Calculated properties

Crystal & Symmetry & Method & Calculated band gap E_g [eV] \\
\hline
orthorhombic PbTi₃O₈ & Cmmm, No. 65 & PBEsol & 0.98 \\
rhombohedral Ti₄VN₅ & R3̄m, No. 166 & TPSS & 0.00 \\